LC-ωPBE-D3(BJ)/SMD//B3LYP-D4 predicts that the scission by aqueous HF2⁻ of the Zr–N bond in a Zr(OH)3-NHZr(OH)3 cluster modeling the oxidized surface of zirconium nitride (3 further explicit waters, etchant at 1 mol/L, a path on which the metal first binds the new group) (remark: this method missed its lab check; includes the metal's uptake of water; the metal may hold too few waters; forms with a further bridge, which can be much lower, were left out) has a Gibbs free energy of association of the separated reactants into the reactant complex at 25 °C of -132.6 kJ/mol, a ΔG‡(TS1) vs. separated reactants (Zr–F formation, 25 °C) of -111.4 kJ/mol, a Gibbs free energy of the first intermediate (bond intact, new non-water ligand on the metal) relative to the separated reactants at 25 °C of -172.6 kJ/mol, a ΔG of TS2 vs. separated reactants (Zr–F formation, 25 °C) of -150.2 kJ/mol, a G_rel of intermediate 2 after coordination of a new non-water ligand to the metal and before bond cleavage (25 °C, reference: separated reactants) of -215.9 kJ/mol and a free energy at 25 °C of the third activated complex (cleavage of the Zr-N bond) with the separated reactants taken as zero of -144.2 kJ/mol.
ωB97M-V/SMD//B3LYP-D4 gives Si–O bond cleavage in SiF3-OSi(OH)3 (a cluster model of SiO2) by HF2⁻ in aqueous solution (no further explicit waters, etchant at 1 mol/L, associative path) (remark: this method missed its lab check; with so few waters the separated reactants lie too high, so the etchant seems too reactive) a Gibbs free energy of association of the separated reactants into the reactant complex at 25 °C of -8.5 kJ/mol, a G(TS1) − G(separated reactants) for Si–F bond formation with H transfer at 25 °C of 0.0 kJ/mol, a ΔG of the first intermediate (adduct) vs. separated reactants at 25 °C of -32.8 kJ/mol, a ΔG_TS2 (Si-F bond forming + H transfer, T = 25 °C, relative to the free reactants) of 22.6 kJ/mol, a Gibbs energy ΔG of the 2nd intermediate (addition complex) relative to the infinitely separated reactants at 25 °C of -52.2 kJ/mol and a free energy at 25 °C of the third activated complex (cleavage of the Si-O bond) with the separated reactants taken as zero of -43.6 kJ/mol.
r2SCAN-D4/SMD//B3LYP-D4 predicts that the aqueous cleavage of the Si-N bond of Si(NH2)3-NH2 (a cluster model of silicon nitride) by HF2⁻ (6 further explicit waters, etchant at 1 mol/L, associative path) (remark: this method missed its lab check) has a Gibbs free energy of association of the separated reactants into the reactant complex at 25 °C of -7.3 kJ/mol, a ΔG‡(TS1) vs. separated reactants (Si–F formation, 25 °C) of 14.2 kJ/mol, a Gibbs free energy change for forming the intermediate adduct from the separated reactants at 25 °C of -38.5 kJ/mol, a Gibbs energy at 25 °C of the second transition state, where the silicon–nitrogen bond breaks, referenced to infinitely separated reactants of -12.1 kJ/mol and a Gibbs free energy of the product complex relative to the separated reactants at 25 °C of -57.0 kJ/mol.
ωB97M-V/C-PCM//B3LYP-D4 predicts that the breaking of the Si–N bond of SiF2-NH by a water molecule with the aid of H3PO4 in aqueous medium (silicon nitride modeled as the ring cluster SiF2NH(SiH2NH)3) (3 further explicit waters, etchant at 1 mol/L, associative path) (remark: this method missed its lab check) has a Gibbs free energy of association of the separated reactants into the reactant complex at 25 °C of 33.7 kJ/mol, a ΔG‡(TS1) vs. separated reactants (Si–O formation, 25 °C) of 36.9 kJ/mol, a ΔG of the first intermediate (adduct) vs. separated reactants at 25 °C of 28.4 kJ/mol, a G_rel of the 2nd TS (H transfer, 25 °C, reference: reactants at infinite separation) of 38.2 kJ/mol, a Gibbs energy ΔG of the 2nd intermediate (addition complex) relative to the infinitely separated reactants at 25 °C of 19.5 kJ/mol and a G(TS3, Si-O forming) − G(separated reactants) at 25 °C of 50.4 kJ/mol.
LC-ωPBE-D3(BJ)/SMD//B3LYP-D4 predicts that the Ge–F bond-breaking reaction of Ge(OH)3-F with HF in water (3 further explicit waters, etchant at 1 mol/L, associative path) (remark: this method missed its lab check) has a Gibbs free energy of association of the separated reactants into the reactant complex at 25 °C of 18.8 kJ/mol, a G(TS1) − G(separated reactants) for Ge–F bond formation with H transfer at 25 °C of 29.2 kJ/mol, a Gibbs free energy change for forming the intermediate adduct from the separated reactants at 25 °C of 6.3 kJ/mol, a ΔG(separated reactants → TS2) for Ge–F bond cleavage with transfer of hydrogen at 25 °C of 29.5 kJ/mol and a Gibbs free energy of the product complex relative to the separated reactants at 25 °C of 18.9 kJ/mol.
LC-ωPBE-D3(BJ)/SMD//B3LYP-D4 predicts that the aqueous cleavage of the Si-N bond of Si(OSiH3)3-NHSiH3 (a cluster model of silicon oxynitride) by H2F3⁻ (3 further explicit waters, etchant at 1 mol/L, associative path) (remark: this method missed its lab check) has a Gibbs free energy of association of the separated reactants into the reactant complex at 25 °C of 31.9 kJ/mol, a Gibbs energy change at 25 °C on going from the separated reactants to transition state 1 (Si-F formation accompanied by 2 H transfers) of 59.1 kJ/mol, a ΔG of the first intermediate (adduct) vs. separated reactants at 25 °C of 38.7 kJ/mol, a G_rel of the 2nd TS (H transfer, 25 °C, reference: reactants at infinite separation) of 48.0 kJ/mol, a Gibbs energy ΔG of the 2nd intermediate (addition complex) relative to the infinitely separated reactants at 25 °C of 6.7 kJ/mol and a free energy at 25 °C of the third activated complex (cleavage of the Si-N bond) with the separated reactants taken as zero of 24.5 kJ/mol.
LC-ωPBE-D3(BJ)/SMD//B3LYP-D4 predicts that water-induced Si–Ge bond scission in aqueous SiF3-Ge(GeH3)3 (a molecular model of SiGe) (3 further explicit waters, in pure water, associative path) (remark: this method missed its lab check) has a Gibbs free energy of association of the separated reactants into the reactant complex at 25 °C of 25.8 kJ/mol, a G(TS1) − G(separated reactants) for Si–O bond formation with H transfer at 25 °C of 57.3 kJ/mol, a ΔG of the first intermediate (adduct) vs. separated reactants at 25 °C of 14.3 kJ/mol, a Gibbs energy at 25 °C of the second transition state, where the silicon–germanium bond breaks, referenced to infinitely separated reactants of 97.3 kJ/mol, a Gibbs energy of the 2nd intermediate with respect to the infinitely separated reactants at 25 °C (bond ruptured, new group attached to the centre) of 77.8 kJ/mol and a Gibbs free energy of the product complex relative to the separated reactants at 25 °C of -55.5 kJ/mol.
ωB97M-V/SMD//B3LYP-D4 gives the wet-etch step cleaving the Si-H bond of SiH(CH3)2-H (cluster model of H-rich SiC or SiCO) with OH⁻ in water (3 further explicit waters, etchant at 1 mol/L, associative path) (remark: this method missed its lab check) a Gibbs free energy of association of the separated reactants into the reactant complex at 25 °C of 28.0 kJ/mol, a ΔG‡(TS1) vs. separated reactants (Si–O formation, 25 °C) of 70.7 kJ/mol, a ΔG of the first intermediate (adduct) vs. separated reactants at 25 °C of 65.7 kJ/mol, a Gibbs energy at 25 °C of the second transition state, where the silicon–hydrogen bond breaks, referenced to infinitely separated reactants of 75.6 kJ/mol, a Gibbs energy of the 2nd intermediate with respect to the infinitely separated reactants at 25 °C (bond ruptured, new group attached to the centre) of 37.2 kJ/mol and a Gibbs free energy of the product complex relative to the separated reactants at 25 °C of -68.2 kJ/mol.